Computed values

r2SCAN meta-GGA predicts that a (0001) slab of Ru3W [P6_3/mmc] (remark: on (0001), with the saddle 0.06 eV below the gas) has a r2SCAN E_act for surface dissociation of H2O (gas-phase initial state) of 0.00 eV. r2SCAN meta-GGA predicts that Zn3B2O6 [R3c] has a net spin moment of 0.00 Bohr magnetons per atom.